## hydroxylated monoclinic HfO2(001), with 7.6 bridging OH per nm², then modified (OH replaced by Br: 0.9 per nm²), recoil ejection of Br from the surface, kick along the outward normal to the Br atom, which has 1 Br-Hf bond to the surface and is outermost, 1.06 nm² cell at 0 K
HSE06 on r²SCAN geometries results
remark: not checked against measurements
ΔE for removal of neutral Br to infinity (all atoms frozen): 5.05 eV